r2SCAN+U predicts that In2NiGeO6 [P1] has an energy relative to competing phases of 57 meV per atom.
r²SCAN predicts that Al5GaBe2Si2N10 [P2_1] has an energy relative to competing phases of 30 meV per atom.